Q: What does DFT (PBEsol) give for WGeSi (space group P4/nmm)?
A: The formation enthalpy is -0.2 eV per atom.

Task: estimate the DFT (LDA) result for AgInTe2 (space group I-42d) (remark: doubtful: the gap is so narrow that the bands may be crossed or inverted).
Answer: calculated bandgap 0.0 eV
In experiments on AgInTe2 (I-42d), the band gap is 1.0 eV.

Task: estimate the DFT (LDA) result for Mo2CAl (space group P-6m2).
Answer: mean density of states in a window of roughly ±0.2 eV centred on EF 0.577 states/eV per atom and average vF 3.640 10⁵ m/s

Q: What does DFT (PBEsol) give for CdBa (space group Pm-3m)?
A: The average volume per atom is 36 Å^3/atom.